When interstitial F (F$_{i}$) in SrNb$_8$O$_{14}$ (space group Pbam, no. 55) is calculated with the study of a defect (r²SCAN, against HSE06's band edges), the energy of formation of the defect with the Fermi energy at the gap centre, in the growth limit that favours it is 1.93 eV and the energy to form the interstitial from its elemental reservoir at a mid-gap Fermi level is -2.27 eV.
When Sn$_2$Te$_3$ (space group R$\bar{3}$m, no. 166) is calculated with vdW-DF3-opt2, the theoretical energy gap is 0.00 eV.
When SrSc$_2$S$_4$ (space group Pnma, no. 62) is calculated with r2SCAN, the electron effective mass for density of states calculations is 0.78 m_0, the m*$_{DOS}$,h is 1.25 m_0, the smallest vertical gap to the next band up among states near the conduction band edge is 0.18 eV, the electron effective mass in the lightest direction is 0.36 m_0, the maximum directional electron effective mass is 1.48 m_0 and the splitting between the spin-up and spin-down conduction band minima is 0.00 eV.
We ran HSE06 on CsCuTe$_3$ (space group C2/c, no. 15) and found that its volume is 37.2 Å^3/atom.
When Cu$_2$B$_2$Se$_3$S (space group C2, no. 5) is calculated with r2SCAN, the E$_{form}$ is -0.25 eV/atom.
When thulium oxysulfide (space group P$\bar{3}$m1, no. 164) is calculated with HSE06 (remark: 4f levels left out), the theoretical smallest direct gap is 4.27 eV.
We ran r2SCAN on GdHg (space group Pm$\bar{3}$m, no. 221) and found that its max. atomic moment is 7.35 Bohr magnetons, its saturation magnetization is 1.75 T, its unsigned degree of spin polarisation at E$_F$ is 19 % and its energetic preference for ferromagnetism over the lowest-lying alternative ordering is 22 meV per magnetic atom.
When TiTcN$_2$ (space group Pmmn, no. 59) is calculated with r2SCAN, the shear modulus of elasticity is 169 GPa and the Young modulus is 433 GPa.
We ran r²SCAN+rVV10 on the (001) surface of CsYS$_4$ (space group P4/nbm, no. 125) and found that its surface formation energy is 0.45 J m⁻².
We ran r2SCAN on NiPdAl$_2$ (space group P4/mmm, no. 123) and found that its volume is 13.0 Å^3/atom.
We ran PBEsol on the (11-20) surface of Ni3Sn (space group P63/mmc) (no spin) and found that its surface formation energy is 1.87 J m⁻².
When Ag$_2$InGaO$_4$ (space group P2/m, no. 10) is calculated with r2SCAN, the volume is 13.3 Å^3/atom.
When the (1$\bar{1}$0) surface of ZrTi$_2$O$_6$ (space group P1, no. 1) is calculated with r2SCAN, the surface formation energy is 1.26 J m⁻².
We ran r2SCAN on CuRhTe$_4$ (space group P2$_1$/c, no. 14) and found that its shear modulus of elasticity is 42 GPa and its Young modulus is 106 GPa.
We ran r²SCAN+U on the (11$\bar{2}$0) surface of grattarolaite (Fe$_3$O$_3$(PO$_4$)) and found that its surface formation energy is 1.12 J m⁻².
We ran r2SCAN on BaZnS$_2$ (space group Pnma, no. 62) and found that its clamped-ion permittivity ε$_∞$ computed with the r2SCAN functional is 5.29.
When the (001) surface of Mg2MnNb2O8 (space group C2/c) is calculated with r2SCAN, the surface formation energy is 1.14 J m⁻².
When potassium metaborate (space group R$\bar{3}$c, no. 167) is calculated with r²SCAN's harmonic phonons, the band-gap ZPR (fixed lattice, r2SCAN phonons) is -615 meV and the phonon-induced bandgap shift ΔE$_g$ at T = 300 K (r2SCAN phonons, no thermal expansion) is -806 meV.
We ran r2SCAN on Zr3ZnGa3 (space group Cmcm) and found that its volume is 18.4 Å^3/atom.
When Fe4Co5 (space group I4/mmm) is calculated with r2SCAN, the E$_{form}$ is -0.14 eV/atom.
We ran PBEsol on CuNb$_2$CS$_2$ (space group P3m1, no. 156) and found that its bulk modulus K is 173 GPa.
When Rb2SbBr5 (space group I4mm) is calculated with r²SCAN+rVV10, the E$_{form}$ is -1.35 eV/atom.
When ScNiZn (space group Pnma, no. 62) is calculated with r2SCAN, the shear modulus of elasticity is 34 GPa and the Young modulus is 92 GPa.
When the (001) surface of β-K2SO4-type thallium(I) selenate is calculated with r²SCAN+rVV10, the ionization potential (IP) is 6.18 eV.
When MnPt$_5$ (space group Cmmm, no. 65) is calculated with r2SCAN (remark: the magnetic order is undecided), the net spin moment is 0.00 μ_B/atom.
When the (10$\bar{1}$6) surface of YPt$_2$In (space group P6$_3$/mmc, no. 194) is calculated with r2SCAN, the workfunction is 3.56 eV.
We ran r2SCAN on SrTa2O6 (space group Pnma) and found that its E$_{form}$ is -3.30 eV/atom.
When γ-brass Fe$_2$Zn$_{11}$ is calculated with r2SCAN, the max. atomic moment is 2.21 Bohr magnetons, the saturation magnetization is 0.24 T, the unsigned degree of spin polarisation at E$_F$ is 73 % and the energetic preference for ferromagnetism over the lowest-lying alternative ordering is 4 meV per magnetic atom.
When LaSbS$_3$ (space group P2$_1$2$_1$2$_1$, no. 19) is calculated with a fit to the RPA's screening (on r²SCAN's bands), the screening wave vector is 1.28 Å⁻¹.
When the (100) surface of testibiopalladite (PdSbTe) is calculated with BEEF-vdW, on RPBE's structures, the H adsorption energy (BEEF-vdW) is 0.39 eV, the S adsorption energy (BEEF-vdW) is 0.12 eV and the hydrogen adsorption energy minus sulfur adsorption energy with the BEEF-vdW functional is 0.27 eV.
We ran r2SCAN on YZr$_2$Ga (space group P4/mmm, no. 123) and found that its net spin moment is 0.00 μ_B/atom.
When TaReSi (space group Pnma, no. 62) is calculated with r2SCAN, the shear modulus of elasticity is 108 GPa and the Young modulus is 284 GPa.